| crystal | symmetry | case | functional | calculated bandgap [eV] |
|---|---|---|---|---|
| SnSiO4 | Pmn21, #31 | +1% (001) biaxial strain, out-of-plane dimension fixed | HSE06@PBE | 3.3 |
| C3Si | P-4m2, #115 | - | r²SCAN | 1.7 |
| L-SbOF | - | - | HSE06@PBE | 4.2 |
| titanium zirconium telluride TiZrTe4 | P2/m, #10 | - | rev-vdW-DF2 | 0.0 |
| scandium silicide ScSi3 | Pm-3m, #221 | constrained to the ScGa3 lattice | optB86b-vdW | 0.0 |
| WMoTeSe3 | P1 | -1% uniaxial strain along [001] | HSE06@PBE | 1.3 |
| HfGeO4 | P-421m, #113 | +2.4% (001) biaxial strain, out-of-plane dimension fixed | PBE0@PBE | 4.7 |
| Mo4S3Se4Te | Pm | -1% uniaxial strain along [010] | DFT-LDA | 0.5 |
| molybdenum tungsten boride MoWB8 | C2/m, #12 | +1.2% uniaxial strain parallel to [001] | GGA-PBEsol | 0.0 |
| Cd2Zn3S3Se2 | R3m | - | DFT-LDA | 1.3 |
| SnSi3O8 | P2/m | Pm order | r²SCAN+D3(BJ) | 3.9 |
| ZrTiS2Se2 | P3m1 | -4.5% biaxial strain in the (0001) plane | r²SCAN+rVV10 | 0.0 |
| Ge2SeS | - | isolated sheet | r²SCAN | 1.2 |
| hafnium zirconium oxide HfZrO4 | P-4m2, #115 | shear strain of +6.75% between the [001] and [110] directions | GLLB-SC | 7.4 |
| strontium aluminum tantalum oxide Sr2AlTaO6 | P4/mmm, #123 | shear strain of +1.2% between the [001] and [100] directions | GGA-PBE | 1.1 |
| Al4NPAs2 | R3m, #160 | external pressure of 3 GPa | TPSS | 0.0 |